Calculations on substitutional P on the Zn site (site 1 of 2) in Zn₃V₂O₈ in Cmce (1 in 6) with optB88-vdW+U+SOC yield a net spin moment of the cell of 3 μB, a largest spin moment on one atom of 1.471 μB and a largest orbital moment on one atom, in size of 0.037 μB.